Simulation summary

| Crystal | Symmetry | System | Theory | Result |
|---|---|---|---|---|
| Hf2ZrTiN4 | R-3m, #166 | - | DFT (r2SCAN) | density of electronic states g(E) within roughly 0.4 eV on either side of the Fermi level 0.330 states/eV per atom |
| BaAuIn2Si | I4mm, #107 | Si(Au)^{0}, 25-atom cell | DFT-PBEsol | density of electronic states g(E) within roughly 0.4 eV on either side of the Fermi level 0.338 states/eV per atom |
| Nb3Ir | Pm-3n, #223 | - | hybrid DFT (HSE06) | density of electronic states g(E) within roughly 0.4 eV on either side of the Fermi level 0.499 states/eV per atom |
| HgP2 | P-3m1, #164 | V(Hg)^{0}, 27-atom cell | TASK | density of electronic states g(E) within roughly 0.4 eV on either side of the Fermi level 0.005 states/eV per atom |
| Ti4Nb3Pd | Pmmm, #47 | Ti(Nb)^{0} (8-fold site), 32-atom cell | DFT (r2SCAN) | density of electronic states g(E) within roughly 0.4 eV on either side of the Fermi level 1.335 states/eV per atom |
| SrYAl4 | F-43m, #216 | V(Sr)^{0}, 24-atom cell | MS1 | density of electronic states g(E) within roughly 0.4 eV on either side of the Fermi level 0.488 states/eV per atom |
| YSc2Al | P4/mmm, #123 | Al(Y)^{0}, 32-atom cell | r2SCAN+rVV10 | density of electronic states g(E) within roughly 0.4 eV on either side of the Fermi level 1.143 states/eV per atom |
| L12 Fe3Ga | Pm-3m | Pd substituting for Fe, 1 in 24 | mBEEF | density of electronic states g(E) within roughly 0.4 eV on either side of the Fermi level 0.452 states/eV per atom; spin polarization near EF -49.37 %; net spin magnetization integrated over the cell 56.04 μ_B; highest spin moment of any atom 2.572 μ_B |
| cubic perovskite SrFeO3 | - | Fe(Sr)^{0}, 35-atom cell | DFT (r2SCAN) | density of electronic states g(E) within roughly 0.4 eV on either side of the Fermi level 0.228 states/eV per atom; spin polarization near EF -15.19 %; net spin magnetization integrated over the cell 32.8 μ_B; highest spin moment of any atom 3.865 μ_B |
| Ni8In2Bi | P4/mmm, #123 | V(Ni)^{0} (site 3 of 3), 44-atom cell | BEEF-vdW | density of electronic states g(E) within roughly 0.4 eV on either side of the Fermi level 1.029 states/eV per atom |
| Ta2ReS5Se | Cm, #8 | - | r2SCAN+D3(BJ) | density of electronic states g(E) within roughly 0.4 eV on either side of the Fermi level 0.384 states/eV per atom |
| Hf5VAg4 | Cmmm, #65 | - | DFT (r2SCAN) | density of electronic states g(E) within roughly 0.4 eV on either side of the Fermi level 0.650 states/eV per atom; highest spin moment of any atom 2.373 μ_B |